Calculations on Au_{Ga} in GaN (charge 0, spin 1, about Cs symmetry, nucleus: Ga with 4 N at 1.93 to 1.95 Å, 3.34 Å from the atom with the most spin) with DD-PBE0 on HSE06 geometries (remark: the ground state is unsure; the isotropic part lacks core polarization) yield a ⁶⁹Ga isotropic hyperfine coupling of -20.6 MHz and a dipolar hyperfine coupling T(⁶⁹Ga) (A∥ = A_iso + 2T) of 0.95 MHz.
Calculations on the (F_{O}–Zn_{Ga}) defect complex in beta-Ga2O3 (charge +1, spin 1/2, on the Ga site with 4 O at a mean 1.84 Å and the O site with 3 Ga at a mean 1.91 Å, about C1 symmetry, nucleus: Ga with 6 O at 1.92 to 2.07 Å, 2.03 Å from the atom with the most spin) with DD-PBE0 on HSE06 geometries (remark: the isotropic part lacks core polarization) yield a ⁶⁹Ga isotropic hyperfine coupling of -45.7 MHz and a dipolar hyperfine coupling T(⁶⁹Ga) (A∥ = A_iso + 2T) of -0.12 MHz.
With DD-PBE0 on HSE06 geometries, we obtain for Ti_{i} in GaAs (charge +1, spin 3/2, about Td symmetry, nucleus: Ga with 4 As at 2.45 to 2.46 Å, 8.39 Å from the atom with the most spin, mean of 24 alike) (remark: the isotropic part lacks core polarization) a ⁶⁹Ga isotropic hyperfine coupling of 2.41 MHz and a dipolar hyperfine coupling T(⁶⁹Ga) (A∥ = A_iso + 2T) of 0.12 MHz.